Calculated properties

Q: What does DFT (PBEsol) give for Ta₄Nb₅ in I4/mmm?
A: The bulk modulus is 194 GPa.

Q: What does HSE06 hybrid DFT give for Ca₃VN₃ in Cmcm?
A: The ΔEf is -1.13 eV atom⁻¹.

Q: What does N12 give for a Sc atom occupying a Hf lattice site (13-fold site) in Hf₆RhSn₂ in P6̄2m (substitution level 1/18)?
A: The ΔE_sub is -0.07 eV.

Q: What does DFT (PBEsol) give for the Nb₅W₂ (100) surface in I4/mmm (slab thickness = 6.4 Å)?
A: The density of states within about 0.2 eV of the Fermi energy is 1.185 states/eV per atom.

Q: What does PET-OMat-S (machine-learned potential) give for InAl₃AsP₃ in Pmm2?
A: The polycrystalline transverse sound velocity is 3.492 km s⁻¹ and the θD from elastic constants is 407.9 K.

Task: estimate the HSE06 hybrid DFT result for a neutral Al vacancy in ScIn₂AlN₄ in P3m1 (32 atoms/cell) (remark: doubtful: the run may have ended in a false, metastable or unconverged electronic or spin state).
Answer: theoretical widest gap in the density of states around EF 1.239 eV, theoretical occupied-unoccupied gap 1.239 eV, net spin magnetisation per cell 1 μB and highest spin magnetic moment among all atomic sites 0.533 μB

Task: estimate the HSE06 hybrid DFT result for a neutral Y vacancy in Y₂Ir₃PtSi₄ in P4̄m2 (30 atoms/cell).
Answer: density of states within about 0.4 eV of the Fermi energy 0.387 states/eV per atom

Task: estimate the DFT (PBEsol) result for the RhCoZnSn (110) surface in F4̄3m (slab thickness = 6.4 Å).
Answer: mean nearest-neighbour distance 2.561 angstrom, extent of the slab's atomic coordinates along the surface normal 4.670 angstrom and minimum distance between any two atoms 2.490 angstrom

Task: estimate the r2SCAN meta-GGA result for the Sc₂InS (112̄0) surface in R3̄m (slab thickness = 7.1 Å).
Answer: density of states within about 0.2 eV of the Fermi energy 0.667 states/eV per atom

Task: estimate the BLYP result for a thin film exposing the (101̄0) face of PtAg₅ (approximately 13 Å in thickness, {11-20}-oriented in the parent hexagonal frame, gold in place of the outermost silver).
Answer: theoretical bandgap energy 0.00 eV

Task: estimate the mTASK result for Ba2Ir3O9 in I23.
Answer: density of states within about 0.4 eV of the Fermi energy 0.481 states/eV per atom

Q: What does DFT-LDA give for AgHg₂AlTe₄ in I4̄2m?
A: The elastic modulus C44 is 21.66 GPa, the Poisson's ratio (Hill) is 0.366, the polycrystalline longitudinal sound velocity is 3.298 km s⁻¹, the polycrystalline transverse sound velocity is 1.516 km s⁻¹ and the θD from elastic constants is 160.9 K.

Task: estimate the r²SCAN+rVV10 result for a neutral S vacancy (3-fold site) in Cs₂CaCd₂S₄ in C2/m (36 atoms/cell).
Answer: theoretical widest gap in the density of states around EF 2.160 eV and theoretical occupied-unoccupied gap 2.160 eV

Q: What does r²SCAN+SOC give for NbSi₇C₈ in P4̄m2?
A: The density of states within about 0.4 eV of the Fermi energy is 0.263 states/eV per atom.

Task: estimate the HSE06 hybrid DFT result for the Mg₂Zn₃S₄Te (112̄0) surface in R3m (slab thickness = 7.9 Å).
Answer: theoretical bandgap energy 3.04 eV

Task: estimate the r2SCAN meta-GGA result for K₂TeBr₄ in I4/mmm.
Answer: elastic modulus C44 4.36 GPa, Poisson's ratio (Hill) 0.274, polycrystalline longitudinal sound velocity 2.420 km s⁻¹, polycrystalline transverse sound velocity 1.350 km s⁻¹ and θD from elastic constants 135.3 K

Q: What does DFT (PBEsol) give for the neutral Ca self-interstitial in Ca₆ZrSe₈ in Fm3̄m (30 atoms/cell) (remark: doubtful: the moment doesn't fit the electron count, so bands are partly filled on this k-mesh)?
A: The net spin magnetisation per cell is 0.577 μB and the highest spin magnetic moment among all atomic sites is 0.269 μB.

Q: What does OFR2 give for SrP3 in C2/m (remark: doubtful: it includes the strain energy of another functional's geometry)?
A: The ΔEf is -0.73 eV atom⁻¹.

Task: estimate the HISS+SOC result for the Ca₃PtAl₃Sn₂ (101̄0) surface in P6̄2m (slab thickness = 18.8 Å).
Answer: E_vac − EF 3.39 eV

Task: estimate the DFT-LDA result for TiMoN2 in P63/mmc.
Answer: density of states within about 0.4 eV of the Fermi energy 0.419 states/eV per atom

Q: What does SOGGA give for an In atom occupying a Mg lattice site (next to 2 Ag, 9 Mg and 3 Rh) in Mg₃RhAg in C2/c (substitution level 1/18) (remark: doubtful: it includes the strain energy of another functional's geometry)?
A: The ΔE_sub is -0.17 eV.

Q: What does DFT (PBEsol) give for AuCu5 in P-62m?
A: The density of states within about 0.2 eV of the Fermi energy is 0.317 states/eV per atom.

Q: What does r²SCAN+D3(BJ)-ATM give for Ca₂MgSe₃ in Immm?
A: The ΔEf is -2.04 eV atom⁻¹.

Q: What does DFT (PBEsol) give for Ca₄YIn₅ in P4/mmm?
A: The ΔEf is -0.52 eV atom⁻¹.